Compound  Space group  Case  Functional  E_surf [J m-2]
La1 O2 Te1 Y1  No. 107  (100) face, thickness t = 8.0 Å  r2SCAN  0.91